DFT results

r2SCAN gives a neutral Ag vacancy in Ba2AgO6I (R-3) (40-atom cell) an average outward breathing displacement of the defect's nearest neighbours of -0.003 angstrom and a maximum displacement of a host atom from its unrelaxed position of 0.141 angstrom.
r²SCAN+D3(BJ) gives a neutral vacancy on the zinc sublattice (V_Zn) (6-fold site) in hexagonal Cu6 Mg1 Zn6 (P6/mmm, No. 191) (39 atoms per supercell, pure elements as reference) an E_form of 1.4 eV.
HSE06+D3(BJ) predicts that HfTiS2Se2 (C2/m) has a calculated widest band gap in the vicinity of the Fermi level of 0.364 eV and a calculated occupied-unoccupied gap of 0.364 eV.
LDA predicts that tetragonal Au1 Co2 Hf2(100) (P4/mbm, No. 127) (6.9-Å-thick slab) has a calculated bandgap of 0.0 eV.
HISS gives orthorhombic Gd1 Lu1 O3 (Pnma, No. 62) a calculated bandgap of 6.9 eV.
HSEsol+SOC predicts that the (010) surface of Ag2SiTe3 (Imm2) (6.5 Å film) has a calculated bandgap of 0.2 eV.
r2SCAN predicts that rhombohedral Ga8 Ru3 Sc3 Zn1 (R3m, No. 160) (close dopant pair) has a shortest Zn···Zn pair distance d_min of 2.784 angstrom.
PBEsol predicts that a (100) film of Ni3 Sr2 (roughly 8 Å in thickness, outermost Sr sites occupied by Ca) has an average nearest-neighbor distance of 2.572 angstrom, a vertical height h between the lowest and highest atoms of 6.615 angstrom and a nearest-neighbor distance between a substituted site and the rest of the film of 3.030 angstrom.
r²SCAN+rVV10 gives a substitutional iron impurity at the indium site (Fe_In) (site 3 of 6) in monoclinic As2 In3 P1 (Pm, No. 6) (x_Fe = 16.7%) (remark: doubtful: the moment doesn't fit the electron count, so bands are partly filled on this k-mesh) a calculated occupied-unoccupied gap of 0.000 eV.
r²SCAN+SOC predicts that tetragonal Au5 Ca4 In1 (P4/mmm, No. 123) has a D(E) averaged from about 0.2 eV below to about 0.2 eV above EF of 0.474 states/eV per atom.
LDA gives triclinic Al1 Ga3 In1 P5 (P1, No. 1) a calculated widest band gap in the vicinity of the Fermi level of 1.341 eV and a calculated occupied-unoccupied gap of 1.341 eV.
PET-OMAD-S (machine-learned potential) gives the (001) surface of AuSn2 (C2/c) (10.7 Å film) a specific surface energy of 0.6 J/m².
HSE06 predicts that a neutral vacancy on the selenium sublattice (V_Se) (site 2 of 4) in trigonal Cd2 S1 Se2 Zn1 (P3m1, No. 156) (cell size N_atoms = 36) has a calculated widest band gap in the vicinity of the Fermi level of 1.684 eV and a calculated occupied-unoccupied gap of 1.684 eV.
PBEsol predicts that a substitutional zirconium impurity at the tantalum site (Zr_Ta) in tetragonal Al4 Sc1 Ta2 (I4/mmm, No. 139) (1/8 substitution) has a substitution energy of 0.0 eV.
r²SCAN+SOC predicts that tetragonal Au2 Sn1(100) (I4/mmm, No. 139) (13.0-Å-thick slab) has a D(E) averaged from about 0.2 eV below to about 0.2 eV above EF of 0.320 states/eV per atom.
HISS gives tetragonal Ni2 Ru1 W1 (P4/mmm, No. 123) a D(E) averaged from about 0.4 eV below to about 0.4 eV above EF of 0.491 states/eV per atom.